formula, symmetry, case, theory, calculated energy band gap [eV]
SnSe2O6, P21/c, -1.2% biaxial strain in the (100) plane, r2SCANh, 4.85